According to MACE-MPA-0 (machine-learned potential), Hf3Zr2N5 (space group R-3m) has a mean atomic volume of 12 Å³/atom.
According to r2SCAN+rVV10, B1 Ga1 N2 (space group #39) has a mean atomic volume of 11 Å³/atom.
According to PBE, Fe1 Mg3 Si5 V9 (space group #189) has a mean atomic volume of 15 Å³/atom.
At the PBEsol level, PbGe (space group R3m) shows a mean atomic volume of 32 Å³/atom.
According to PBE, HfMoO5 (space group I4mm) has a mean atomic volume of 19 Å³/atom.
At the PBE level, Lu2Mn3Si6 (space group Cmmm) shows a mean atomic volume of 16 Å³/atom.
According to r2SCAN, ordered GaP0.5Sb0.5 (space group #160) (biaxial ε∥ = -1%, (0001) plane) has a mean atomic volume of 24 Å³/atom.
According to PBE+U, F5 Mn2 O1 (space group #7) has a mean atomic volume of 13 Å³/atom.
According to CHGNet 0.3.0 (machine-learned potential), In3AlP2As2 (space group Cm) has a mean atomic volume of 26 Å³/atom.
According to PBE+D3(BJ), ordered Cd0.5Zn0.5Se (space group #156) (uniaxial strain ∥ [0001]: +1%) has a mean atomic volume of 26 Å³/atom.
According to MACE-MPA-0 (machine-learned potential), Hf3 O8 W1 (space group #12) has a mean atomic volume of 13 Å³/atom.
According to PBE, W6ZnSiS6 (space group P-6) has a mean atomic volume of 18 Å³/atom.